DFT results

Compound & Symmetry & Method & Shear modulus [GPa] & Young's modulus of elasticity [GPa] & Negative ratio of transverse to axial strain & ρ$_{calc}$ [g cm⁻³] & Bulk modulus B [GPa] & Universal anisotropy index (5G_V/G$_{R}$ + K$_{V}$/K$_{R}$ − 6) \\
\hline
KLa2NbO6 & C2/m & r2SCAN & 47.1 & 122 & 0.29 & 5.32 & 98.2 & 0.42 \\
SnIr$_{2}$Mg$_{4}$Si & P$\bar{6}$m2, No. 187 & r2SCAN & 57.0 & 146 & 0.28 & 7.25 & 104 & 0.31 \\